First-principles data

Crystal & Symmetry & Case & Method & Result \\
\hline
MnNiCl4 & - & sheet & PBEsol & lattice constant a 3.512 Å; lattice constant b 6.090 Å; mean distance to the nearest neighbour 2.397 Å; height between the outermost atoms 2.740 Å; mean distance from Ni to its 6 nearest neighbours 2.380 Å \\
HfTi2N3 & P-3m1 & Se substituting for N (next to 3 Hf and 3 Ti), 1 in 12 & PBE & lattice constant a 3.155 Å; lattice constant c 7.640 Å; mean distance from the doped site to its 6 nearest neighbours 2.464 Å; change in volume per atom 6.148 % \\